Calculated properties

formula, space group, system, functional, remark, result
wurtzite Al0.67Sc0.33N(0001) film sandwiched between two Mo(110) electrodes under short-circuit boundary conditions, -, "8 cation planes thick, ordered alloy with zigzag chains of the rarer cation, bcc Mo strained to fit the film, single domain, with 1/3 O added for each outermost cation at its top interface, polarized toward the top interface", TASK on r²SCAN+rVV10 geometries, not checked against measurements; an interface reacted, out-of-plane electric field in the film (negative when opposite to the polarization) 1.7 MV/cm
gaseous Se(OH)(OMe), -, name: hydroxo(methoxo)selenium, binary-encounter-Bethe (BEB) theory on G0W0 levels//ωB97X-D3(BJ), not checked against measurements, electron energy at the peak of the ionisation cross section 78 eV
gaseous RuCl(CO)3, -, name: tricarbonylchlororuthenium, G0W0@ωB97X-D3(BJ)//ωB97X-D3(BJ), not checked against measurements, "EB of occupied level 1 (numbered from the HOMO, degenerate levels grouped) 9.2 eV; EB of occupied level 2 (numbered from the HOMO, degenerate levels grouped) 9.5 eV; EB of occupied level 3 (numbered from the HOMO, degenerate levels grouped) 9.6 eV; EB of occupied level 4 (numbered from the HOMO, degenerate levels grouped) 9.9 eV; EB of occupied level 5 (numbered from the HOMO, degenerate levels grouped) 9.9 eV; EB of occupied level 6 (numbered from the HOMO, degenerate levels grouped) 10.4 eV"
bare amorphous Al2O3, -, "surface Al atom (bonded to 5 O; 2.4 Å below the adsorbate-free surface's top heavy atom) beside intact adsorbed PH3, coverage 0.90 per nm²", r²SCAN on r²SCAN+rVV10 geometries, "one small patch, and a learned potential made the glass", "ground-state partial charge on Al from Bader analysis 2.50 e; Q_Bader of Al (final state, incl. core-hole charge) 2.96 e"
orthorhombic Hf0.5Zr0.5O2(100) on amorphous SiO2, -, Hf atom (bonded to 7 O at 1.98 to 2.68 Å and 1 H at 2.04 Å; bonded to the added H; 0.8 Å into the orthorhombic Hf0.5Zr0.5O2 from the interface) at an O vacancy with added H (charge +1; 0.8 Å into the orthorhombic Hf0.5Zr0.5O2 from the interface) in a stack, HSE06, one small model of the interface; the alloy is an ordered stand-in, "hafnium partial atomic charge (IAO scheme, ground state) 1.58 e"
α-cristobalite SiO2(101) with 4.9 single silanols per nm², -, "etch step (*NH)SiF(CH3)2 + HF(g) → *NH2 + SiF2(CH3)2(g) (HF breaking the last Si-N back bond), 1.63 nm² cell", rev-vdW-DF2//r²SCAN+rVV10, r2SCAN+rVV10 missed its lab check on barriers, activation barrier relative to the adsorbed reactants 0.52 eV; relative TS energy (separated reactants = 0) 0.15 eV; reverse activation energy relative to the adsorbed products 1.15 eV
GaAs, F-43m, "Sb on As's site at the As core of the perfect 60° dislocation, Burgers vector 1/2⟨110⟩, line along ⟨110⟩, glide plane (111), core structure: glide set, with a 5/7 ring and a single period, one defect per 16.0 Å of line", r2SCAN, -, "nearest-neighbor distance of Sb in bulk, q = 0 2.59 Å; net charge on the antimony atom from Löwdin population analysis, for the bulk defect with total charge 0 0.22 e; relaxation volume in the bulk, charge state 0 11.3 Å3"
"thermal ALD of CuAl on Al/Cu-terminated η2-CuAl(001) (axes b < c < a) from Cu(hfac)2, then AlCl3, then H2", -, "doses: 10 Pa for 2 s then 100 Pa for 10 s then 100 Pa for 10 s, with 5 s purges, hfac: hexafluoroacetylacetonate", a mean-field microkinetic model on rev-vdW-DF2 (worse than guessing on published processes), "this model missed its lab check; the precursor already loosens a ligand as it lands; the model has no sink for the precursor's carbon, so any that stays limits growth; saturation is unsure, as dense layers rebuild the surface; no growth of CuAl, with solid C favoured; that may be false, as this functional puts deposition too far uphill; not yet steady", net Al growth per cycle at 300 °C -0.018 atoms/nm²; net Cu growth per cycle at 300 °C -0.014 atoms/nm²